Computed values

CuAu6In2 (C2/m) was studied in PBEsol, where its formation energy equals -0.13 eV/atom.
the potassium palladium copper chloride K₂PdCu₂Cl₈ (C2/m) was studied in PBEsol, where its formation energy equals -0.98 eV/atom.
Within r2SCAN+SOC, Sc₆Bi₂SbSe₃ (C2/m) (remark: doubtful: it includes the strain energy of another functional's geometry) is found to have a formation energy of -1.35 eV/atom.
intermetallic TaCu₈ (I4/mmm) was studied in PBEsol, where its formation energy equals 0.12 eV/atom.